DFT results

Crystal, Space group, Case, Theory, Remark, Result, experiment
Fe4PtPd, F-43m, -, EAM (force field), -, atomic volume 13 Å3/atom, -
CoPtNi2Ge2, "P4mm, No. 99", -, SevenNet-0 (machine-learned potential), -, lowest q = 0 optical phonon frequency ν_opt (minus sign if imaginary) -52.96 cm-1, -
V2Si, I4/mcm, -, DFT (PBEsol), -, density of electronic states g(E) within roughly 0.2 eV on either side of the Fermi level 1.102 states/eV per atom, -
BaCF, C2/m, -, DFT (PBEsol), -, E_form -1.9 eV per atom, -
HfTaS2Se2, "C2/m, No. 12", -, OFR2, -, density of electronic states g(E) within roughly 0.2 eV on either side of the Fermi level 0.370 states/eV per atom, -
Sb2Te3, "I41md, No. 109", at the lattice parameters of In2Te3, DFT (PBEsol), -, mean nearest-neighbor separation 2.963 Å; average Sb-site bond length (4 nearest neighbors) 3.018 Å, -
IrCo, "I41/amd, No. 141", -, DFT-LDA, -, total magnetic moment per atom 0.3 μ_B/atom, -
NbPt5Zn2, "I4/mmm, No. 139", -, DFT (r2SCAN), -, lattice constant a 3.966 Å; c-axis lattice parameter 15.24 Å; density 16.61 g/cm³; mean nearest-neighbor separation 2.699 Å; d_min(Zn–first shell) 2.668 Å; longest Zn–neighbour distance in the first coordination sphere 2.807 Å, -
Al7As3Sb4, "R3m, No. 160", -, SevenNet-l3i5 (machine-learned potential), -, c44 19.29 GPa; Poisson's ratio (Voigt–Reuss–Hill average) 0.327; Vickers hardness (empirical model) 3.224 GPa; longitudinal sound velocity v_l (polycrystalline) 4.609 km/s; polycrystalline shear wave velocity 2.338 km/s; Debye temperature from elastic constants 258.9 K, -
Ru7Al, "Fm-3m, No. 225", under +6.75% shear between [110] and [001], DFT (PBEsol), doubtful, density of electronic states g(E) within roughly 0.2 eV on either side of the Fermi level 1.113 states/eV per atom; strain energy E_s 35.85 meV/atom, -
CuNi2Se4, "C2/m, No. 12", -, hybrid DFT (HSE06), -, atomic volume 18 Å3/atom, -
chalcopyrite CuAlS2, -, "biaxial ε_∥ = +2%, (110) plane", DFT (PBEsol), -, onset energy of strong light absorption (abs. coeff. 10/μm) 2.846 eV; reflectivity at 589 nm 25.01 %; refractive index at a wavelength of 589 nm 2.997; absorption index k at 589 nm 0.110; refractive index at a wavelength of 193 nm 2.972; absorption index k at 193 nm 1.926, "unstrained CuAlS2 (chalcopyrite, I-42d): refractive index 2.4"